Computed values

r2SCAN meta-GGA predicts that YLaS₃ [P2₁/m] has a volume per atom of 25.3 Å3/atom. HSE06 hybrid DFT gives Nb₃Ta₂TiGe₃ [R3] a volume per atom of 17.9 Å3/atom. DFT (PBEsol) predicts that InZnLa [C2/m] has a volume per atom of 24.4 Å3/atom. DFT (PBEsol) predicts that ZrHf₅C₃O₂ [P1] has a volume per atom of 13.0 Å3/atom. r²SCAN+rVV10 gives CrRb₃F₆ [Fm3̄m] a volume per atom of 18.0 Å3/atom. r2SCAN meta-GGA gives Pb4CdTe5 [Immm] a volume per atom of 33.6 Å3/atom. DFT (PBEsol) predicts that PbS₂ [Pa3̄] has a volume per atom of 26.8 Å3/atom. DFT-LDA gives Ni₃Cu₂Ge₂ [R3̄m] a volume per atom of 11.6 Å3/atom.